{"compound": "Co₄Fe₅Rh", "space_group": "No. 123", "method": "r2SCAN meta-GGA", "ε_misfit for the best simple lattice match to MgAl₂O₄(001) without symmetry breaking [%]": 0.2}
{"compound": "Co2MnGe", "space_group": "Fm-3m", "method": "r2SCAN meta-GGA", "ε_misfit for the best simple lattice match to MgAl₂O₄(001) without symmetry breaking [%]": 0.5}